{"formula": "otherwise H-covered Si(110)", "case": "reaction SiH2Cl2(g) → SiHCl2* + H* (dissociative adsorption) at two bonded surface atoms (bare Si and bare Si), 1.25 nm² cell", "xc": "HSE06-D3(BJ)//r2SCAN+rVV10 with a ωB97M-V cluster correction", "remark": "not checked against measurements", "adsorption energy before reaction (negative if bound) [eV]": -0.47, "reaction energy (from the separated reactants to the product) [eV]": -2.49}
{"formula": "α-cristobalite SiO2(101) with 4.9 single silanols per nm²", "case": "reaction O-SiMe3* + H2O2 → O-SiMe2(OMe)* + H2O (oxidant's insertion; following O-H* + SiMe3(NMe2) → O-SiMe3* + HNMe2; the grafted Si is bonded to one O of the surface), 1.63 nm² cell", "xc": "RPBE//r2SCAN+rVV10", "remark": "not checked against measurements", "adsorption energy before reaction (negative if bound) [eV]": -0.30, "reaction energy (from the separated reactants to the separated products) [eV]": -3.14, "reaction energy (from the separated reactants to the separated products, at the best site found) [eV]": -3.37, "reaction energy (from the separated reactants to the adsorbed products, before desorption) [eV]": -3.50, "desorption energy of the gaseous product [eV]": 0.35}